First-principles data

binary-encounter-Bethe (BEB) theory on G0W0 levels//ωB97X-D3(BJ) gives gaseous Hf(MeCp) (name: (methylcyclopentadienyl)hafnium) (remark: not checked against measurements) a total electron-impact ionization cross section at 50 eV of 21.7 Å², a total electron-impact ionization cross section at 70 eV of 21.9 Å², a total electron-impact ionization cross section at 100 eV of 20.6 Å², a total electron-impact ionization cross section at 200 eV of 15.7 Å², a total electron-impact ionization cross section at 500 eV of 8.98 Å² and a total electron-impact ionization cross section at 1000 eV of 5.39 Å².

binary-encounter-Bethe (BEB) theory on G0W0 levels//ωB97X-D3(BJ) predicts that gaseous CaMe2 (name: dimethylcalcium) (remark: not checked against measurements) has a total electron-impact ionization cross section at 50 eV of 12.1 Å², a total electron-impact ionization cross section at 70 eV of 12.0 Å², a total electron-impact ionization cross section at 100 eV of 11.0 Å², a total electron-impact ionization cross section at 200 eV of 8.14 Å², a total electron-impact ionization cross section at 500 eV of 4.52 Å² and a total electron-impact ionization cross section at 1000 eV of 2.68 Å².

binary-encounter-Bethe (BEB) theory on G0W0 levels//ωB97X-D3(BJ) gives gaseous Nb(SH) (name: (sulfanyl)niobium) (remark: not checked against measurements) a total electron-impact ionization cross section at 50 eV of 12.2 Å², a total electron-impact ionization cross section at 70 eV of 12.0 Å², a total electron-impact ionization cross section at 100 eV of 11.1 Å², a total electron-impact ionization cross section at 200 eV of 8.21 Å², a total electron-impact ionization cross section at 500 eV of 4.60 Å² and a total electron-impact ionization cross section at 1000 eV of 2.73 Å².

binary-encounter-Bethe (BEB) theory on G0W0 levels//ωB97X-D3(BJ) gives gaseous Ru(cod) (name: (1,5-cyclooctadiene)ruthenium) (remark: not checked against measurements) a total electron-impact ionization cross section at 50 eV of 30.9 Å², a total electron-impact ionization cross section at 70 eV of 31.9 Å², a total electron-impact ionization cross section at 100 eV of 30.5 Å², a total electron-impact ionization cross section at 200 eV of 23.8 Å², a total electron-impact ionization cross section at 500 eV of 13.8 Å² and a total electron-impact ionization cross section at 1000 eV of 8.34 Å².

binary-encounter-Bethe (BEB) theory on Hartree-Fock orbitals with an ωB97M-V threshold predicts that gaseous Cr(CO)5(N2) (name: pentacarbonyl(dinitrogen)chromium) (remark: not checked against measurements; its ionization threshold is unsure) has a total electron-impact ionization cross section at 50 eV of 15.7 Å², a total electron-impact ionization cross section at 70 eV of 18.0 Å², a total electron-impact ionization cross section at 100 eV of 18.8 Å², a total electron-impact ionization cross section at 200 eV of 16.5 Å², a total electron-impact ionization cross section at 500 eV of 10.5 Å² and a total electron-impact ionization cross section at 1000 eV of 6.60 Å².

binary-encounter-Bethe (BEB) theory on G0W0 levels//ωB97X-D3(BJ) gives gaseous TaO(OMe)2 (name: dimethoxooxotantalum) (remark: not checked against measurements) a total electron-impact ionization cross section at 50 eV of 14.8 Å², a total electron-impact ionization cross section at 70 eV of 16.0 Å², a total electron-impact ionization cross section at 100 eV of 15.9 Å², a total electron-impact ionization cross section at 200 eV of 13.1 Å², a total electron-impact ionization cross section at 500 eV of 7.92 Å² and a total electron-impact ionization cross section at 1000 eV of 4.86 Å².

binary-encounter-Bethe (BEB) theory on G0W0 levels//ωB97X-D3(BJ) predicts that gaseous W(C2H4)(CO)5 (name: pentacarbonyl(ethylene)tungsten) (remark: not checked against measurements) has a total electron-impact ionization cross section at 50 eV of 24.7 Å², a total electron-impact ionization cross section at 70 eV of 26.7 Å², a total electron-impact ionization cross section at 100 eV of 26.6 Å², a total electron-impact ionization cross section at 200 eV of 21.9 Å², a total electron-impact ionization cross section at 500 eV of 13.3 Å² and a total electron-impact ionization cross section at 1000 eV of 8.17 Å².

binary-encounter-Bethe (BEB) theory on G0W0 levels//ωB97X-D3(BJ) gives gaseous HfCpF2 (name: (cyclopentadienyl)difluorohafnium) (remark: not checked against measurements) a total electron-impact ionization cross section at 50 eV of 16.6 Å², a total electron-impact ionization cross section at 70 eV of 17.9 Å², a total electron-impact ionization cross section at 100 eV of 17.7 Å², a total electron-impact ionization cross section at 200 eV of 14.6 Å², a total electron-impact ionization cross section at 500 eV of 8.83 Å² and a total electron-impact ionization cross section at 1000 eV of 5.43 Å².

binary-encounter-Bethe (BEB) theory on G0W0 levels//ωB97X-D3(BJ) predicts that gaseous InMe(dmp) (name: (3-dimethylaminopropyl)(methyl)indium) (remark: not checked against measurements) has a total electron-impact ionization cross section at 50 eV of 24.5 Å², a total electron-impact ionization cross section at 70 eV of 25.7 Å², a total electron-impact ionization cross section at 100 eV of 24.9 Å², a total electron-impact ionization cross section at 200 eV of 19.7 Å², a total electron-impact ionization cross section at 500 eV of 11.6 Å² and a total electron-impact ionization cross section at 1000 eV of 7.08 Å².